DFT (r2SCAN) predicts that tetragonal TaCo₂B₂ (I4/mmm, No. 139) has a colour CIELAB (L*) of 79, a colour CIELAB (a*) of 1, a colour CIELAB (b*) of 5 and a colour CIELAB (C*) of 6. r²SCAN+rVV10 predicts that Sr2PdPt3Bi4 (P-4m2) has a colour CIELAB (L*) of 73, a colour CIELAB (a*) of 4, a colour CIELAB (b*) of 7 and a colour CIELAB (C*) of 8. DFT (r2SCAN) predicts that Nb2CrFe (P4/mmm) has a colour CIELAB (L*) of 81, a colour CIELAB (a*) of 0.00, a colour CIELAB (b*) of -1 and a colour CIELAB (C*) of 1. DFT (r2SCAN) predicts that tetragonal Ti₂CN (P4/mmm, No. 123) has a colour CIELAB (L*) of 63, a colour CIELAB (a*) of 2, a colour CIELAB (b*) of -6 and a colour CIELAB (C*) of 6.